At the DFT (r2SCAN) level, AgNiTe (P4/nmm, #129) shows a states at Fermi level with spin-orbit coupling of 0.54 per eV per atom.
At the DFT (r2SCAN) level, hafnium indium carbide (R-3m, #166) shows a states at Fermi level with spin-orbit coupling of 0.23 per eV per atom.